Calculated properties

## am-Ga₂O₃, Ga atom (bonded to 6 O; 3.47 Å from the defect) at interstitial H (charge -1; as H on metal; nearest metals Ga at 1.6 Å, Ga at 1.9 Å, Ga at 2.9 Å, Ga at 3.0 Å and Ga at 3.4 Å)
r2SCAN meta-GGA results
remark: not checked against measurements; a learned potential made the glass; usually not the lowest form at this charge; includes a lasting rearrangement of the glass; without the cell's charged background, about 0.2 eV higher per unit of positive charge; with the core hole its sign may differ
initial-state Ga 1s binding-energy shift (relative to its element's mean in the defect-free film): -0.23 eV
initial-state Ga 1s binding-energy shift (relative to the same atom without the defect): -0.04 eV

## the reaction Ir(CH2CHCHCH2)* → Ir(CH2CHCHCH)* + H* on Ir(100)
harmonic transition-state theory on r²SCAN+rVV10//rev-vdW-DF2 results
remark: the same calculation in rev-vdW-DF2 missed its lab check on barriers
log10 of the forward rate constant in s⁻¹ (200 °C): 10.3
log10 of the forward rate constant in s⁻¹ (300 °C): 10.8
log10 of the forward rate constant in s⁻¹ (400 °C): 11.1
log10 of the backward rate constant in s⁻¹ (300 °C, per site at unit coverages): 7.7

## MFM capacitor at 0 V (ferroelectric: Pca21 HfO₂ (111), both electrodes: Cr (111)), 6 cation layers thick, bcc Cr strained to match the film, single domain with abrupt interfaces, polarization relative to cubic fluorite
LDA on r²SCAN+rVV10 geometries results
remark: not checked against measurements; the electrode is strained by up to 5.6%; sensitive to spin
out-of-plane electric field in the film (negative if it opposes the polarization): 2.6 MV/cm

## a-InGaZnO₄ (cooling rate 270 K/ps), H atom (of a hydroxyl; nearest O at 0.984 and 1.76 Å; its O has Zn at 1.97 Å (which has 4 O), Zn at 2.06 Å (4 O), Ga at 2.10 Å (5 O)) at interstitial H (charge +1; as a hydroxyl; nearest metals Zn at 2.3 Å, Zn at 2.5 Å, Ga at 2.7 Å, Ga at 3.0 Å and In at 3.0 Å)
r2SCAN meta-GGA results
remark: such values missed their lab check, which had only other elements; a learned potential made the glass
quadrupole coupling C_Q of ²H: 0.236 MHz
field-gradient asymmetry η: 0.05

## Cl solute at a symmetric Σ11 (113)/[11̄0] tilt boundary in BCC W, interstitial solute, 3.0×10¹⁴ atoms/cm²
r2SCAN meta-GGA results
remark: the solute changed the boundary's structure
shortest Cl-W distance: 2.31 Å
Bader charge of the Cl solute: -0.95 e
expansion normal to the boundary, relative to the clean one: 0.37 Å

## Bi adatom at a close-packed Au(100) step
DFT (PBEsol) results
remark: the same calculation in r2SCAN+rVV10 missed its lab check on metal adatoms
adsorption energy at the step's foot, from the free atom (negative if bound): -3.902 eV

## monoclinic hafnium dioxide, vacant O site neighboring a vacant O site, on O bonded to 4 Hf at 2.20 Å on average and O bonded to 4 Hf at 2.20 Å on average, magnetization 1 μB per cell at charge -1 and 0 μB per cell at charge -2
r2SCAN meta-GGA results
remark: the spin is unsure; the host also self-traps holes; such values missed their lab check
emission width at 0 K (hole capture at charge -2): 0.42 eV

## SiMe3Cl adsorbed on hydroxylated α-Al2O3(1-102), with 4.1 terminal OH and 4.1 bridging OH per nm², coverage 0.82 per nm², reacted: split into SiC3H9 (on O) and Cl (on Al), 1 Si-Cl bond opened
HSE06-D3//r²SCAN+rVV10 results
remark: not checked against measurements; other products may be lower
reactive adsorption energy from the gas (negative if exothermic): -1.94 eV

## gas-phase formation of Ir(SiCl₃)Cl₂ and HCl from IrCl₃ and SiHCl₃ by silylation
PBE0-D3(BJ)//ωB97X-D3(BJ) results
remark: not checked against measurements; strong spin-orbit coupling is left out
reaction enthalpy at 298 K: -86.7 kJ/mol

## VN (space group P-6m2), Bi on V's site
optB86b-vdW on r²SCAN geometries results
remark: not checked against measurements
solution energy (against bulk Bi and bulk V): 9.45 eV

## TiN/o-Hf₀.₅Zr₀.₅O₂/TiN stack in short circuit ((001)-oriented Pca2_1 film, N-terminated (111) electrodes), 8 cation planes thick, ordered alloy, rock-salt TiN strained to fit the film, abrupt single-domain model, polarization counted from cubic fluorite, with 1 O added for each outermost cation at its top interface, polarized toward the top interface
r²SCAN+rVV10 results
remark: not checked against measurements; an electrode reconstructed
out-of-plane electric field in the film (negative if it opposes the polarization): 0.7 MV/cm

## SiO₂ (amorphous, 4.1 surface OH per nm²), Cl atom (in Cl2Mo; bonded to Mo; Cl-Mo 2.27 Å) of the adsorbed product of the step O-H* + (O)2MoCl3* → (O)3MoCl2* + HCl (earlier: MoCl5 binds at O-H and loses Cl as HCl, then the grafted group loses Cl as HCl to another O-H), coverage = 0.69/nm2
r²SCAN on r²SCAN+rVV10 geometries results
remark: one small patch, and a learned potential made the glass; the surface is metastable, as it has a lower form; the product may have lower forms
Bader charge of Cl (ground state): -0.46 e
Bader charge of Cl (with the core hole, counting its charge): 0.12 e
adsorbate's gain of Bader electrons with the core hole (which overstates the charge transfer): 0.35

## Co–acac bond scission Co(acac)* → Co* + acac* on the Co/Si-terminated (110) surface of CoSi₂, acac: acetylacetonate
r²SCAN+rVV10//rev-vdW-DF2 results
remark: this method puts whole depositions too far uphill
reaction energy (each species adsorbed separately): -0.77 eV

## bilayer of GaSe-type GaInSe2 (Se-Ga-In-Se from the bottom) on SnSe2 midway between AbC AbbA and AbC BccB stacking, anion positions in capital letters, lowest plane first, strained to remove the lattice mismatch
optB86b-vdW results
remark: not checked against measurements; sensitive to the choice of valence shells
energy relative to AbC AbbA stacking: 24.34 meV per unit cell
interlayer spacing between the facing atomic planes: 3.194 Å

## reaction H2* → 2 H* on Ru/Si-terminated CsCl-type RuSi(110) precovered with 6.2 P per nm², slab area 0.97 × 10⁻¹⁴ cm² per cell
harmonic transition-state theory on rev-vdW-DF2 results
remark: this method missed its lab check on clean surfaces' barriers
log10 of the forward rate constant in s⁻¹ (200 °C): 3.3
log10 of the forward rate constant in s⁻¹ (300 °C): 4.6
log10 of the forward rate constant in s⁻¹ (400 °C): 5.5
log10 of the backward rate constant in s⁻¹ (300 °C, per site at unit coverages): 6.9
log10 of the reaction probability per collision from the gas (300 °C): -7.0

## an extra Ir atom in amorphous MgSiO3, charge +1, mean over cells
DD-PBE0 on r²SCAN geometries results
remark: not checked against measurements; a learned potential made the glass
barrier to migrate 10 Å from its lowest site: 2.64 eV

## the reaction Ru(cod)(CO)3* → Ru(cod)(CO)2* + CO* on Ru(0001) precovered with 7.5 NH per nm², 1.59 nm² cell, cod: 1,5-cyclooctadiene
r²SCAN+rVV10//rev-vdW-DF2 results
remark: the same calculation in rev-vdW-DF2 missed its lab check on clean surfaces' barriers; the layer has a lower arrangement that the search missed
energy of the transition state relative to the gas-phase reactant: -3.77 eV

## amorphous oxide of In and Zn in the atomic ratio 1:1, In atom (bonded to 5 O; 3.65 Å from the defect) at an O vacancy (charge +2; the missing O was bonded to 2 In and 2 Zn; nearest metals In at 2.2 Å, Zn at 2.3 Å, Zn at 2.5 Å, In at 2.7 Å and Zn at 2.9 Å)
r2SCAN meta-GGA results
remark: such values missed their lab check, which had only other elements; a learned potential made the glass; includes a lasting rearrangement of the glass
quadrupole coupling C_Q of ¹¹⁵In: 344 MHz
field-gradient asymmetry η: 0.44

## zircon-type hafnium(IV) silicate, vacant O site neighboring Ti incorporated on the Hf sublattice, charge -1, spin 1/2, about Cs symmetry, nucleus: O with 1 Si at 1.61 Å, 1 Ti at 2.11 Å and 1 Hf at 2.20 Å, 2.11 Å from the atom with the most spin
HSE06 hybrid DFT results
net p spin on the atom (in its PAW sphere): 0.002 electrons

## decomposition of SiH₃CH₃* into SiH₂CH₃* and H* over Si-terminated C54 TiSi₂(111) with C₆H₆ preadsorbed at 1.7 × 10¹⁴ cm⁻², slab area 1.82 × 10⁻¹⁴ cm² per cell
harmonic transition-state theory on RPBE//rev-vdW-DF2 results
remark: any barrier to entering the layer is left out
log10 of the reaction probability per collision from the gas (300 °C, if the layer doesn't block it): -7.6

## 4H-carborundum (space group P6₃mc), Ta incorporated on the Si sublattice, 4H polytype, charge 0, spin 1/2, on the quasi-cubic site of Si, about C1 symmetry, nucleus: Si with 4 C at 1.87 to 1.90 Å, 3.21 Å from the atom with the most spin
PBEsol on HSE06 geometries results
remark: not fully relaxed; the isotropic part lacks core polarization
isotropic ²⁹Si hyperfine coupling a: -53.9 MHz
axial ²⁹Si hyperfine coupling b (A∥ = a + 2b): -2.21 MHz

## bond-breaking step that turns adsorbed CH₃N(CH)CH₃ into adsorbed CH₃N(CH)CH₂ plus hydrogen adatom on Al/Ru-terminated RuAl(110)
optB88-vdW//rev-vdW-DF2 results
remark: not checked against measurements
reaction energy (each species adsorbed separately): -0.04 eV

## NH₃-facilitated splitting of the Si–N linkage of Si(NHSiH₃)(NH₂)₂-NH₂ (a molecular model of silicon nitride) by water in aqueous media, 3 extra explicit H2O, [etchant] = 1 M, associative pathway
ωB97M-V/SMD//B3LYP-D4 results
remark: this method missed its lab check; ωB97M-V's Si-N barriers are far below those from measured etch rates
Gibbs energy barrier at 25 °C (largest rise from the reactants or any minimum reached first): 68.9 kJ/mol
log10 of the Eyring rate per bond in s⁻¹ (25 °C, 1 mol/L of etchant): 0.7
log10 of the second-order Eyring rate constant per bond in L mol⁻¹ s⁻¹ (25 °C, dilute limit): 0.7

## hafnium zirconate (HfZrO₄) (space group Pc), Y incorporated on the Hf sublattice neighboring Al incorporated on the Hf sublattice, polar orthorhombic phase, Hf and Zr in alternate (001) planes, charge -1, spin 1/2, about C1 symmetry, nucleus: Zr with 7 O at 2.06 to 2.33 Å, 3.62 Å from the atom with the most spin
HSE06 hybrid DFT results
remark: this charge is never the stable one; the isotropic part is numerically unsure by about 3 MHz; the isotropic part lacks core polarization
principal ⁹¹Zr hyperfine value (smallest in size): 1.43 MHz
principal ⁹¹Zr hyperfine value (middle in size): 2.63 MHz
principal ⁹¹Zr hyperfine value (largest in size): 2.85 MHz